| crystal | space group | case | method | net magnetization [μ_B/atom] |
|---|---|---|---|---|
| CrHfP (001) surface | Pnma, orthorhombic | d_slab = 14.9 Å | vdW-DF-cx | 0.13 |